Simulation summary

At the hybrid DFT (HSE06) level, the sodium-silver pair (Na_Zn–Ag_Zn) in wurtzite zinc monoxide in P63mc, No. 186 (charge 0, spin 1, about Cs symmetry) shows an integrated spin density summed over all Ag sites of 0.60 electrons, an integrated spin density summed over all Na sites of 0.00 electrons, an integrated spin density summed over all O sites of 1.36 electrons and an integrated spin density summed over all Zn sites of 0.04 electrons.